- monoclinic ZrO2 [P21/c], F_O-La_Zr associate, charge +1, spin 1/2, on the O site with 3 Zr at a mean 2.09 Å, about C1 symmetry, nucleus: Zr with 7 O at 2.02 to 2.37 Å, 2.12 Å from the atom with the most spin: HSE06 (remark: a lower, rearranged state exists; the isotropic part lacks core polarization) Zr-91 spin-dipolar hyperfine constant A_dip (A∥ = A_iso + 2A_dip) -1.20 MHz
- As2Se3 [C2/m], Pd_i: DD-RSH-CAM (remark: a lower state may be missing; a further charge may be stable; a charge may not be stable; this method missed its lab check) highest stable charge state 2 e
- Ga atom dissolved interstitially in amorphous TaB2, relaxed from the largest voids, mean over sites: PBEsol on r²SCAN geometries (remark: the same calculation in r2SCAN missed its lab check; a learned potential made the glass; an estimate, as the glass settled further at some sites; other atoms move most in some hops; single hops understate the barrier to diffusion) solution energy at the saddle point of the lowest-barrier hop, relative to bulk Ga 3.69 eV
- polar orthorhombic (Pca21) Hf0.5Zr0.5O2 with N on 3.12% of the anion sites and compensating vacancies on 1.56% of the O sites, clamped to the polar phase's (001) plane at -2% biaxial strain, in its own lowest orientation, one quasi-random Hf16Zr16O61N2 cell: LDA (remark: not checked against measurements) smallest of the three pseudocubic lattice parameters 4.899 Å, pseudocubic lattice parameter bpc, with apc ≤ bpc ≤ cpc 5.090 Å, longest pseudocubic lattice parameter 5.219 Å
- elementary step Cu(dmap)2* → Cu(CH3N(CH3)CH2CH(CH2)O)(dmap)* + H* over Al-terminated θ-phase CuAl2(001) carrying 5.5 C2H5 nm⁻², 1.83 nm² cell, dmap: 1-dimethylamino-2-propoxide: rev-vdW-DF2 (remark: the surface itself rearranges; the layer rearranges into a higher form than its reference, and a lower one may exist) C-H bond length in the transition state (breaking bond) 1.60 Å, abs(ν_imag) at the TS, rigid slab 1262 1/cm, q_Bader(ads) at the TS -2.69 e, ZPE(TS) − ZPE(reactant state) -0.21 eV
- gas-phase reaction InMe2(NiPr2) → InHMe2 + iPrN=CMe2: ωB97M-V//PBE0-D3(BJ) (remark: not checked against measurements) G(products) − G(reactants) at 500 K and 1 bar -16 kJ mol⁻¹
- a-In-Zn-O (cation ratio In:Zn = 1:1), O atom (neighbours Zn at 2.04 Å (which has 4 O), Zn at 2.05 Å (4 O), Zn at 2.07 Å (4 O), In at 2.07 Å (4 O); 2.31 Å from the defect) at an O vacancy (charge +2; the missing O was bonded to 2 In and 2 Zn; nearest metals In at 2.1 Å, In at 2.2 Å, Zn at 2.4 Å, Zn at 2.7 Å and Zn at 3.3 Å): HSE06 on r²SCAN geometries (remark: such values missed their lab check; a learned potential made the glass) ¹⁷O quadrupolar coupling constant C_Q -4.46 MHz, asymmetry parameter η of the electric field gradient tensor 0.17
- 180° ferroelectric domain wall parallel to (010) in the polar orthorhombic (Pca2_1) phase of HfO2, with the tetragonal pattern kept and the polar layers in register, strained across the polar axis by 0% along a and -3% along b: LDA on r²SCAN+rVV10 geometries (remark: not checked against measurements; may be far too low, as this method favours a form midway through the step) barrier for the whole wall to move one step, with oxygen staying in its cation tetrahedron 72.1 mJ/m²
- SiO2(101) (α-cristobalite, OSiMe3: 2.4 nm⁻², OH: 2.4 nm⁻²), surface O atom (bonded to H and Si, and to Ti of the adsorbate; 3.3 Å below the adsorbate-free surface's top heavy atom) beside intact adsorbed TiBr4, coverage 0.61 per nm²: r²SCAN on r²SCAN+rVV10 geometries (remark: one of several forms of this termination) atoms-in-molecules (AIM) charge on O in the ground state -1.48 e, O Bader charge (core-hole state, incl. hole charge) -1.09 e
- rhombohedral AlLaO3 [R-3c], Hf_Al-H_i associate, in its lowest form at each charge: HSE06 (remark: not checked against measurements) (+/0) level relative to the valence band maximum 1.93 eV
- hexagonal GeO2, Al_Ge-P_Ge associate, charge 0, C1 symmetry, local vibrational mode: the 3rd highest of 12, mainly a stretch of O-P: PBEsol at r²SCAN's lattice (remark: its lab check passed, but had no case like this) vibrational frequency in the harmonic approximation 1020 1/cm
- Hf(NH)Cl2* → HfCl2* + NH* on Hf/N-terminated HfN(100): rev-vdW-DF2 (remark: this method missed its lab check) energy barrier for the surface reaction from the adsorbed initial state 2.00 eV